Computed values

rhombohedral Sc₆WO₁₂ in R3̄, no. 148 by DFT-r2SCAN -> crystal density 4.98 g/cm³, signed distance to the hull of all other phases (positive above) -14 meV atom⁻¹, E_coh per atom 7.05 eV atom⁻¹
orthorhombic LuCoH₃ in Cmcm, no. 63 by DFT-r2SCAN -> crystal density 9.13 g/cm³, signed distance to the hull of all other phases (positive above) 15 meV atom⁻¹, E_coh per atom 3.75 eV atom⁻¹
monoclinic MoSeBr₃ in C2/m, no. 12 by r²SCAN+rVV10 -> crystal density 5.22 g/cm³, E_coh per atom 3.23 eV atom⁻¹
hexagonal LiB₂ in P6/mmm, no. 191 by DFT-r2SCAN -> crystal density 1.79 g/cm³, E_coh per atom 4.67 eV atom⁻¹, DOS at the Fermi level 0.23 per eV per atom
stephanite (Ag₅SbS₄) by DFT-r2SCAN -> crystal density 6.17 g/cm³, signed distance to the hull of all other phases (positive above) 8 meV atom⁻¹, E_coh per atom 3.05 eV atom⁻¹; vs observed: density = 6.26 g/cm³ (stephanite)
rhombohedral Cs₃Zn₄Sb₅O₁₈ in R32, no. 155 by r²SCAN+rVV10 -> crystal density 4.97 g/cm³, signed distance to the hull of all other phases (positive above) 48 meV atom⁻¹, E_coh per atom 4.17 eV atom⁻¹
monoclinic Cs₂LiCuCl₄ in C2, no. 5 by DFT-r2SCAN -> crystal density 3.35 g/cm³, signed distance to the hull of all other phases (positive above) 9 meV atom⁻¹, E_coh per atom 3.32 eV atom⁻¹
cubic RhTeBr in F4̄3m, no. 216 by DFT-PBE -> crystal density 6.08 g/cm³, signed distance to the hull of all other phases (positive above) -31 meV atom⁻¹, E_coh per atom 3.62 eV atom⁻¹
full-Heusler YPd₂Pb by DFT-PBE -> crystal density 10.28 g/cm³, signed distance to the hull of all other phases (positive above) 11 meV atom⁻¹, E_coh per atom 4.33 eV atom⁻¹, DOS at the Fermi level 0.51 per eV per atom
orthorhombic Cs₂AuSb in Cmcm, no. 63 by DFT-r2SCAN -> crystal density 5.66 g/cm³, signed distance to the hull of all other phases (positive above) -41 meV atom⁻¹
orthorhombic LiHf₂N₃ in Cmcm, no. 63 by DFT-r2SCAN -> crystal density 8.36 g/cm³, E_coh per atom 6.44 eV atom⁻¹
triclinic AgCoF₆ in P1̄, no. 2 by r²SCAN+U -> crystal density 4.45 g/cm³, signed distance to the hull of all other phases (positive above) 13 meV atom⁻¹
tetragonal Gd₂Pd₂Pb in P4/mbm, no. 127 by DFT-PBE -> crystal density 10.42 g/cm³, signed distance to the hull of all other phases (positive above) -45 meV atom⁻¹, E_coh per atom 4.37 eV atom⁻¹, DOS at the Fermi level 0.61 per eV per atom
monoclinic LiOH·H₂O in Cm, no. 8 by r²SCAN+rVV10 -> crystal density 1.57 g/cm³, signed distance to the hull of all other phases (positive above) 55 meV atom⁻¹, E_coh per atom 3.72 eV atom⁻¹; vs observed: LiOH(H2O) (C2/m): density = 1.51 g/cm³ (293 K)
chalcopyrite ZnSnAs₂ by DFT-r2SCAN -> crystal density 5.48 g/cm³, signed distance to the hull of all other phases (positive above) -94 meV atom⁻¹, E_coh per atom 2.88 eV atom⁻¹; vs observed: density = 5.53 g/cm³ (chalcopyrite, pycnometric)
tetragonal HgIBr in P4₂mc, no. 105 by r²SCAN+D3 -> crystal density 6.12 g/cm³, signed distance to the hull of all other phases (positive above) 24 meV atom⁻¹
Th3P4-type La₃S₄ by DFT-PBE -> crystal density 5.41 g/cm³, signed distance to the hull of all other phases (positive above) 23 meV atom⁻¹, E_coh per atom 5.74 eV atom⁻¹, DOS at the Fermi level 0.98 per eV per atom; vs observed: density = 5.44 g/cm³ (x-ray), cohesive energy = 971.2 kcal/mol
Pb2Ni3O8 in C2/m by r²SCAN+U -> crystal density 6.97 g/cm³, signed distance to the hull of all other phases (positive above) 157 meV atom⁻¹
monoclinic DyB₃O₆ in C2/c, no. 15 by r²SCAN+rVV10 -> crystal density 4.89 g/cm³, signed distance to the hull of all other phases (positive above) 80 meV atom⁻¹
alpha-Mn₂SiO₄ by r²SCAN+U -> crystal density 4.12 g/cm³, signed distance to the hull of all other phases (positive above) -30 meV atom⁻¹; vs observed: density = 4.044 g/cm³ (tephroite)
orthorhombic Ba₃CaNd₂Zn₁₂ in Imm2, no. 44 by DFT-r2SCAN -> crystal density 5.76 g/cm³, signed distance to the hull of all other phases (positive above) 7 meV atom⁻¹, DOS at the Fermi level 0.78 per eV per atom
triclinic HgMo₆S₈ in P1̄, no. 2 by DFT-r2SCAN -> crystal density 5.66 g/cm³, signed distance to the hull of all other phases (positive above) 100 meV atom⁻¹, E_coh per atom 4.54 eV atom⁻¹, DOS at the Fermi level 0.21 per eV per atom
tetragonal SrCrF₄ in I4/mcm, no. 140 by DFT-r2SCAN -> crystal density 4.07 g/cm³, signed distance to the hull of all other phases (positive above) 14 meV atom⁻¹, E_coh per atom 4.97 eV atom⁻¹; vs observed: SrCrF4 (I-4c2): density = 4.07 g/cm³ (X-ray density, X-ray diffraction)
LiAsSe2 in Cc by r²SCAN+D4 -> crystal density 4.51 g/cm³, signed distance to the hull of all other phases (positive above) -18 meV atom⁻¹
tetragonal CaCd₂Al₂ in I4/mmm, no. 139 by DFT-r2SCAN -> crystal density 4.72 g/cm³, E_coh per atom 2.49 eV atom⁻¹, DOS at the Fermi level 0.29 per eV per atom
KCoF3 in P4/mmm by DFT-PBE -> crystal density 3.72 g/cm³, E_coh per atom 4.05 eV atom⁻¹, DOS at the Fermi level 0.80 per eV per atom; vs observed: KCoF3 (perovskite, Pm-3m): density = 3.82 g/cm³
CuVO3 in Cmcm by r²SCAN+U -> crystal density 3.94 g/cm³
tetragonal Cs₃Tl₂Cl₅ in P4/mmm, no. 123 by r²SCAN+rVV10 -> crystal density 5.24 g/cm³, signed distance to the hull of all other phases (positive above) 14 meV atom⁻¹, E_coh per atom 3.24 eV atom⁻¹
monoclinic CsCo₂F₇ in P2/c, no. 13 by r²SCAN+U -> crystal density 4.29 g/cm³, signed distance to the hull of all other phases (positive above) 16 meV atom⁻¹
orthorhombic Ca₃LuCu in Cmcm, no. 63 by DFT-r2SCAN -> crystal density 3.53 g/cm³, signed distance to the hull of all other phases (positive above) 44 meV atom⁻¹, E_coh per atom 2.96 eV atom⁻¹, DOS at the Fermi level 1.11 per eV per atom
orthorhombic ScCr₂B₄ in Immm, no. 71, no spin by DFT-r2SCAN -> crystal density 5.15 g/cm³, E_coh per atom 5.63 eV atom⁻¹, DOS at the Fermi level 0.325 per eV per atom
cubic CsBaBiPoO₆ in F4̄3m, no. 216 by DFT-HSE06 -> crystal density 8.01 g/cm³